DFT results

Crystal	Case	Theory	Remark	Result
F-modified Si(100) (13.5 F nm⁻² added to the bare p(2×2) buckled-dimer reconstruction)	one impact of a neutral 50 eV Ar atom, incident at 55° from the normal, on a line that passes 1.98 Å from F 1.0 Å above the top and 0.81 Å from F 0.9 Å above the top, slab at 0 K, at the moment of the greatest force on the projectile	r2SCAN molecular dynamics	one trajectory, not a mean	force on the projectile 38.4 eV/Å; distance from the projectile to the nearest F atom 1.46 Å; kinetic energy of the projectile 29.79 eV
bare α-Al2O3(0001)	one impact of a neutral 25 eV Ar atom, incident along the normal, aimed at a point 0.1 Å from the highest Al atom, on a line that passes 0.10 Å from Al at the top and 1.61 Å from O 0.1 Å below the top, slab at 0 K, at the moment of the greatest force on the projectile	r2SCAN molecular dynamics	one trajectory, not a mean	force on the projectile 51.0 eV/Å; distance from the projectile to the nearest Al atom 1.47 Å; depth of the projectile (below the host's highest atom, negative above it) -1.29 Å; kinetic energy of the projectile 5.39 eV